Calculated properties

spinel CdRh<sub>2</sub>O<sub>4</sub> / HSE06 / calculated band gap E<sub>g</sub> 2.77 eV